{"formula": "tetragonal ordered InAs0.25P0.75", "sg": "I-42m, No. 121", "xc": "r2SCAN+rVV10", "volume [Å³ per atom]": 26.1}
{"formula": "hexagonal ordered Ga0.5Al0.5As", "sg": "P63mc, No. 186", "xc": "HSE06 hybrid DFT", "volume [Å³ per atom]": 23.0}
{"formula": "orthorhombic NaBiS2", "sg": "Fdd2, No. 43", "xc": "r2SCAN meta-GGA", "volume [Å³ per atom]": 24.1}
{"formula": "monoclinic PuO2(SO4)", "sg": "C2/c, No. 15", "xc": "r2SCAN+rVV10", "volume [Å³ per atom]": 15.2}
{"formula": "monoclinic MgBe4TeSe4", "sg": "P21, No. 4", "xc": "r2SCAN+rVV10", "volume [Å³ per atom]": 19.7}
{"formula": "tetragonal LaBi2O4Cl", "sg": "P4/mmm, No. 123", "xc": "r2SCAN meta-GGA", "volume [Å³ per atom]": 17.9}
{"formula": "orthorhombic SrBe4O5", "sg": "Pnna, No. 52", "xc": "r2SCAN meta-GGA", "volume [Å³ per atom]": 9.1}
{"formula": "triclinic K9Hg5TlTe5", "sg": "P1, No. 1", "xc": "r2SCAN+rVV10", "volume [Å³ per atom]": 34.8}